Computed values

VMo₂CrAl₆Si₂ (P1, triclinic) was studied in r2SCAN meta-GGA, where its bulk modulus equals 128 GPa.
HgZn(SH)SCl (P2₁/m, monoclinic) was studied in HSE06+D3, where its theoretical bandgap equals 2.62 eV.